formula; case; theory; remark; Cl 2p3/2 binding energy (referenced to the vacuum level of the adsorbate-free surface, calibrated to one measured line) [eV]
Cl-terminated Si(111) (one Cl per top-layer Si atom); "surface Cl atom (bonded to Al of the adsorbate; 3.0 Å above the adsorbate-free surface's top heavy atom) beside reacted AlMe2(OiPr) (split into C4H10AlClO (with Cl from the slab, with no bond to the surface) and CH3 (on Si)), coverage 0.87 per nm²"; r²SCAN ΔSCF on r²SCAN+rVV10 geometries; "its lab check passed, but had no case like this; other products may be lower"; 204.45